DFT results

formula  system  method  remark  log10 kr (s⁻¹, ZPE-corrected, T = 125 °C)  log10 kr (s⁻¹, ZPE-corrected, T = 400 °C)
near-interface oxygen vacancy in a-HfO₂/a-SiO₂, structural model 2  5.3 Å into the amorphous SiO2 from interface 1, total charge 0, reaction: Si-Si + a free H atom → Si• + H-Si, or a bridge of H  RPBE + transition-state theory with a kT/h prefactor  one path at one site in one model; not checked against measurements  -6.3  1.8
threefold-coordinated Ge atom bonded to two Ge and one O, close to the Al₂O₃/Ge(001) interface  0.3 Å into the Ge from interface 2, the lower (001) face of Ge against Al2O3, total charge 0, reaction: Ge-H + HF → Ge-F + H2  HSE06 + transition-state theory with a kT/h prefactor  one path at one site in one model; the products have a lower arrangement; not checked against measurements  5.3  8.7
a regular C-O bond near the interface of SiO2 on 4H-SiC(1-100)  0.4 Å into the amorphous SiO2 from interface 1, total charge 0, reaction: C-O + H2O → C-OH + H-O  HISS + transition-state theory with a kT/h prefactor  one path at one site in one model; may include a change elsewhere in the stack; more than one step, with one saddle converged; the products have a lower arrangement; not checked against measurements  -7.5  1.0
near-interface V_O at Si(001)/SiO₂, interface model 3  0.9 Å into the Si from interface 1, total charge 0, reaction: Si-Si + H2O → Si-OH + H-Si  r²SCAN+rVV10 + transition-state theory with a kT/h prefactor  one path at one site in one model; the bonds that change differ from those named; not checked against measurements  -5.6  2.2
a Ge dangling bond (backed by two Ge and one Si) near the interface of SiO2 on relaxed Si0.25Ge0.75(001)  0.5 Å into the Si0.25Ge0.75 from interface 2, total charge 0, reaction: Ge-H + HF → Ge-F + H2  RPBE + transition-state theory with a kT/h prefactor  one path at one site in one model; the products have a lower arrangement; not checked against measurements  2.2  6.8
oxygen vacancy near the Al₂SiO₅/GaN(0001) interface  3.0 Å into the amorphous Al2SiO5 from interface 1, the Ga face, (0001), of GaN against Al2SiO5, total charge +1, reaction: H in the O vacancy → the vacancy + H on a nearby anion  HSE06 + transition-state theory with a kT/h prefactor  one path at one site in one model; the products have a lower arrangement; not checked against measurements  3.5  7.6